DFT results

We ran PBEsol on HSE06 geometries on the (Mn_Ga–Vac_N) defect complex in hexagonal gallium nitride (charge -1, spin 2, about C1 symmetry, nucleus: Ga with 3 N at 1.95 to 1.98 Å, 2.83 Å from the atom with the most spin) (remark: may be spin-contaminated; the isotropic part lacks core polarization) and found that its isotropic hyperfine parameter a(⁶⁹Ga) is -26.0 MHz and its axial hyperfine coupling constant b of ⁶⁹Ga (with A∥ = a + 2b) is -2.03 MHz.